Calculated properties

compound	case	method	remark	result
amorphous GaZnO_x (Ga/Zn = 2/1)	Ga atom (bonded to 5 O at 1.89 to 2.03 Å), sample 3, generated by quenching, no defect introduced	LAK on r²SCAN geometries	such values missed their lab check; a learned potential made the glass	⁷¹Ga quadrupole coupling constant (C_Q) -17.6 MHz
amorphous oxide with a metal composition of In:Ga:Zn = 1:4:1	Ga atom (bonded to 5 O; 3.09 Å from the defect) at interstitial H (charge -1; as H on metal; nearest metals In at 1.8 Å, In at 3.0 Å, Ga at 3.1 Å, Ga at 3.2 Å and Ga at 3.2 Å)	LAK on r²SCAN geometries	such values missed their lab check; a learned potential made the glass; usually not the lowest form at this charge; includes a lasting rearrangement of the glass	⁷¹Ga quadrupole coupling constant (C_Q) -19.6 MHz
amorphous In-Ga oxide (In:Ga = 1:2)	Ga atom (bonded to 5 O; 2.62 Å from the defect) at interstitial H (charge +1; as a hydroxyl; nearest metals Ga at 2.4 Å, Ga at 2.5 Å, In at 2.5 Å, Ga at 2.6 Å and In at 2.8 Å)	HSE06 on r²SCAN geometries	such values missed their lab check; a learned potential made the glass	⁷¹Ga quadrupole coupling constant (C_Q) -8.7 MHz
amorphous InGaO_x (In/Ga = 1/1)	Ga atom (bonded to 4 O; 3.73 Å from the defect) at an O vacancy holding one H (charge -1; as H on metal; the missing O was bonded to 1 In and 2 Ga; nearest metals Ga at 1.6 Å, Ga at 1.6 Å, In at 2.3 Å, In at 3.4 Å and Ga at 3.6 Å)	HSE06 on r²SCAN geometries	such values missed their lab check; a learned potential made the glass; metals trap two of the electrons, and in HSE06 such forms are almost never as stable as charge +1	⁷¹Ga quadrupole coupling constant (C_Q) 23.7 MHz
amorphous oxide with a metal composition of In:Ga:Zn = 3:1:1	Ga atom (neighbours O at 1.88, 1.93, 1.95, 1.95 and 1.98 Å; nearest metal Zn at 2.90 Å; 2.38 Å from the defect) at interstitial H (charge +1; as a hydroxyl; nearest metals Ga at 2.4 Å, In at 2.6 Å, Ga at 2.6 Å, In at 2.9 Å and In at 2.9 Å)	LAK on r²SCAN geometries	such values missed their lab check; a learned potential made the glass	⁷¹Ga quadrupole coupling constant (C_Q) 16.1 MHz; asymmetry η_Q of the quadrupole coupling tensor 0.25
amorphous Ga-Zn oxide (Ga:Zn = 5:1)	Ga atom (neighbours O at 1.91, 1.95, 1.97, 1.97, 1.99 and 2.32 Å; nearest metal Ga at 2.80 Å; 2.36 Å from the defect) at interstitial H (charge +1; as a hydroxyl; nearest metals Ga at 2.3 Å, Ga at 2.4 Å, Ga at 2.7 Å, Ga at 2.9 Å and Ga at 3.1 Å)	DFT (r2SCAN)	such values missed their lab check; a learned potential made the glass	⁷¹Ga quadrupole coupling constant (C_Q) 11.0 MHz; asymmetry η_Q of the quadrupole coupling tensor 0.04
a-InGaZnO4 model prepared by cooling at 270 K/ps	Ga atom (with a share of the trapped electrons; neighbours O at 1.86, 1.86 and 1.87 Å; nearest metal Zn at 2.53 Å; 1.71 Å from the defect) at an O vacancy with one H 2.1 Å away (charge -1; as H on metal; the missing O was bonded to 1 Ga and 3 Zn; the metals nearest to the vacant site are Ga at 1.7 Å, Zn at 1.8 Å, Zn at 2.0 Å, Zn at 2.6 Å and Zn at 2.7 Å)	HSE06 on r²SCAN geometries	such values missed their lab check; a learned potential made the glass; it may ionize in a larger cell; metals trap two of the electrons, and in HSE06 such forms are almost never as stable as charge +1; includes a lasting rearrangement of the glass; the sign means little, as η is near 1	⁷¹Ga quadrupole coupling constant (C_Q) 6.6 MHz; asymmetry η_Q of the quadrupole coupling tensor 0.64
amorphous Ga2O3	Ga atom (bonded to 5 O at 1.86 to 2.04 Å), defect-free, quenched sample 5	r²SCAN with semicore states	such values missed their lab check; a learned potential made the glass	⁷¹Ga quadrupole coupling constant (C_Q) -14.2 MHz
amorphous oxide with a metal composition of In:Ga:Zn = 2:3:1	Ga atom (bonded to 5 O and 1 H; to 6 O without the defect; 2.16 Å from the defect) at an O vacancy holding one H (charge +1; as H on metal; the missing O was bonded to 2 In and 2 Ga; nearest metals Ga at 1.9 Å, Ga at 2.2 Å, In at 2.4 Å, In at 2.4 Å and Zn at 3.5 Å)	DFT (r2SCAN)	such values missed their lab check; a learned potential made the glass	⁷¹Ga quadrupole coupling constant (C_Q) 16.6 MHz; asymmetry η_Q of the quadrupole coupling tensor 0.70
amorphous GaZnO_x (Ga/Zn = 1/2)	Ga atom (bonded to 5 O; to 4 O without the defect; 3.66 Å from the defect) at an O vacancy (charge 0; the missing O was bonded to 1 Ga and 2 Zn; nearest metals Zn at 1.3 Å, Ga at 1.6 Å, Zn at 1.7 Å, Zn at 3.4 Å and Ga at 3.5 Å)	DFT (r2SCAN)	such values missed their lab check; a learned potential made the glass	⁷¹Ga quadrupole coupling constant (C_Q) 15.4 MHz; asymmetry η_Q of the quadrupole coupling tensor 0.75
amorphous InGaO_x (In/Ga = 2/1)	Ga atom (bonded to 4 O; 3.62 Å from the defect) at an O vacancy holding one H (charge +1; as H on metal; the missing O was bonded to 4 In; nearest metals In at 2.2 Å, In at 2.2 Å, In at 2.5 Å, In at 2.6 Å and Ga at 3.6 Å)	DFT (r2SCAN)	such values missed their lab check; a learned potential made the glass	⁷¹Ga quadrupole coupling constant (C_Q) 21.1 MHz; asymmetry η_Q of the quadrupole coupling tensor 0.14
amorphous InGaO_x (In/Ga = 1/5)	Ga atom (neighbours O at 1.86, 1.89 and 1.93 Å; H at 1.53 Å; nearest metal Ga at 3.12 Å; 1.53 Å from the defect) at interstitial H (charge -1; as H on metal; nearest metals Ga at 1.5 Å, Ga at 2.7 Å, Ga at 2.8 Å, Ga at 2.9 Å and Ga at 3.1 Å)	DFT (r2SCAN)	such values missed their lab check; a learned potential made the glass; usually not the lowest form at this charge	⁷¹Ga quadrupole coupling constant (C_Q) -28.9 MHz; asymmetry η_Q of the quadrupole coupling tensor 0.33
amorphous oxide with a metal composition of In:Ga:Zn = 1:3:6	Ga atom (bonded to 4 O; 3.28 Å from the defect) at an O vacancy holding one H (charge -1; as H on metal; the missing O was bonded to 1 Ga and 3 Zn; nearest metals Zn at 1.5 Å, Ga at 1.7 Å, Zn at 2.0 Å, Zn at 2.3 Å and Ga at 3.5 Å)	HSE06 on r²SCAN geometries	such values missed their lab check; a learned potential made the glass; metals trap two of the electrons, and in HSE06 such forms are almost never as stable as charge +1	⁷¹Ga quadrupole coupling constant (C_Q) -13.2 MHz
amorphous oxide with a metal composition of In:Ga:Zn = 3:2:1	Ga atom (bonded to 6 O; 3.74 Å from the defect) at an O vacancy holding one H (charge -1; as H on metal; the missing O was bonded to 2 In, 1 Ga and 1 Zn; nearest metals Ga at 1.9 Å, Zn at 2.1 Å, In at 2.2 Å, In at 2.4 Å and In at 3.6 Å)	DFT (r2SCAN)	such values missed their lab check; a learned potential made the glass; it may ionize in a larger cell; metals trap two of the electrons, and in HSE06 such forms are almost never as stable as charge +1	⁷¹Ga quadrupole coupling constant (C_Q) 14.6 MHz; asymmetry η_Q of the quadrupole coupling tensor 0.78
amorphous GaZnO_x (Ga/Zn = 1/5)	Ga atom (bonded to 4 O; 3.60 Å from the defect) at an O vacancy holding one H (charge +1; as H on metal; the missing O was bonded to 2 Ga and 1 Zn; nearest metals Ga at 1.7 Å, Zn at 2.0 Å, Ga at 2.9 Å, Zn at 3.1 Å and Ga at 3.4 Å)	LAK on r²SCAN geometries	such values missed their lab check; a learned potential made the glass	⁷¹Ga quadrupole coupling constant (C_Q) -10.5 MHz
amorphous Ga-Zn oxide (Ga:Zn = 1:1)	Ga atom (with a share of the trapped electrons; neighbours O at 1.87, 1.90 and 1.99 Å; nearest metal Ga at 2.46 Å; 4.18 Å from the defect) at interstitial H (charge -1; as a hydroxyl; nearest metals Zn at 2.4 Å, Zn at 2.5 Å, Ga at 2.6 Å, Ga at 2.8 Å and Zn at 3.0 Å)	DFT (r2SCAN)	such values missed their lab check; a learned potential made the glass; metals trap two of the electrons; includes a lasting rearrangement of the glass	⁷¹Ga quadrupole coupling constant (C_Q) 20.8 MHz; asymmetry η_Q of the quadrupole coupling tensor 0.49
amorphous oxide with a metal composition of In:Ga:Zn = 1:2:1	Ga atom (bonded to 4 O; 3.33 Å from the defect) at interstitial H (charge -1; as a hydroxyl; nearest metals Zn at 2.3 Å, Ga at 2.6 Å, In at 2.7 Å, In at 2.7 Å and In at 2.8 Å)	DFT (r2SCAN)	such values missed their lab check; a learned potential made the glass; metals trap two of the electrons, and in HSE06 such forms are almost never as stable as charge +1; includes a lasting rearrangement of the glass; the sign means little, as η is near 1	⁷¹Ga quadrupole coupling constant (C_Q) 16.4 MHz; asymmetry η_Q of the quadrupole coupling tensor 0.94